TbNi4B (P6/mmm): theory against experiment

Lattice constant c: calculated: PBE 6.948 Å | measured: 6.948 Å (298 K); 6.951 Å (298 K); 6.945 Å (298 K)
Lattice constant a: calculated: PBE 4.97 Å | measured: 4.994 Å (298 K); 4.992 Å (298 K); 4.998 Å (298 K)